{"compound": "Rb2HgZnF6", "space_group": "Fm-3m", "method": "HSE06 hybrid DFT", "calculated minimum direct band gap [eV]": 3.75, "calculated band gap including spin-orbit coupling [eV]": 3.69, "calculated smallest direct gap including spin–orbit coupling (SOC) [eV]": 3.69}
{"compound": "orthorhombic LaPd₃Y₆", "space_group": "#36", "method": "r2SCAN meta-GGA", "closest Y–Pd contact distance [Å]": 2.74, "closest La–Pd contact distance [Å]": 2.81}
{"compound": "RbV3F9", "space_group": "P6/mmm", "method": "r2SCAN+U", "4p-projected electron count per Rb site in the occupied bands": 6.0, "rubidium 4p band centre (filled states only, Fermi level at zero) [eV]": -11.91, "3d-projected electron count per V site in the occupied bands": 3.1, "vanadium 3d band centre (filled states only, Fermi level at zero) [eV]": -2.74, "2p-projected electron count per F site in the occupied bands": 5.7, "fluorine 2p band centre (filled states only, Fermi level at zero) [eV]": -6.37}
{"compound": "tetragonal ordered AuIn₀.₅Al₀.₅Te₂", "space_group": "#82", "method": "r2SCAN+rVV10", "absolute value of eQV_zz/h at the aluminum nucleus [MHz]": 0.067, "highest-frequency Al NQR line [MHz]": 0.020, "Te-site Vzz [×10²¹ V/m²]": -13.8, "η of the EFG at Te": 0.90}
{"compound": "cubic Al₄Fe₇Ge₆", "space_group": "#229", "method": "r2SCAN meta-GGA", "remark": "metallic, and in good metals electrons carry most of the heat", "Pugh ratio (K/G)": 1.84, "compressional wave velocity [km s⁻¹]": 5.90, "shear sound velocity [km s⁻¹]": 3.31, "Debye sound velocity vD [km s⁻¹]": 3.69, "Debye temperature TD [K]": 462, "minimum lattice contribution to the thermal conductivity [W/mK]": 1.2}
{"compound": "tetragonal CaF₆K₂Mg", "space_group": "#123", "method": "r2SCAN shifted to the HSE06 gap", "real part of the refractive index at 589 nm with the electric field perpendicular to c": 1.41, "real part of the refractive index for E ∥ c at 589 nm": 1.42}
{"compound": "tetragonal Br₂Cl₄Cs₂Po", "space_group": "#139", "method": "r2SCAN+rVV10", "calculated minimum direct band gap [eV]": 3.41, "calculated band gap including spin-orbit coupling [eV]": 2.13}
{"compound": "Y3ScZn2", "space_group": "Pmc21", "method": "r2SCAN meta-GGA", "bulk elastic modulus [GPa]": 58}
{"compound": "rhombohedral O₁₂Sm₆Tc", "space_group": "#148", "method": "r2SCAN meta-GGA", "closest Tc–O contact distance [Å]": 1.94, "closest Sm–O contact distance [Å]": 2.25}
{"compound": "orthorhombic Ba₃GaZn", "space_group": "#63", "method": "r2SCAN+rVV10", "product of resistivity and electron mean free path along the least favourable axis [×10⁻¹⁶ Ω m²]": 106}
{"compound": "monoclinic MgRh₂Zn₂", "space_group": "#12", "method": "r2SCAN meta-GGA", "real part of the relative permittivity at 633 nm": -4.8, "dielectric loss factor ε″ at 633 nm wavelength": 18}
{"compound": "tetragonal GeK₂MnSe₄", "space_group": "#121", "method": "r2SCAN+rVV10", "4p-projected electron count per Ge site in the occupied bands": 2.3, "4p-projected electron count per Se site in the occupied bands": 4.8, "occupied Se 4p band center relative to the valence band maximum [eV]": -2.01}